DFT results

tin(IV) oxide in Pbcn, orthorhombic, on the lattice of PbO2
functional: r2SCAN
mean nearest-neighbor separation: 2.140 angstrom
Sn-site bond length averaged over the 6 nearest neighbours: 2.163 angstrom

N₃NbTi₂ in P3̄m1, trigonal, -1% biaxial strain in the (0001) plane
functional: PBEsol
density of electronic states g(E) within roughly 0.2 eV on either side of the Fermi level: 0.450 states/eV per atom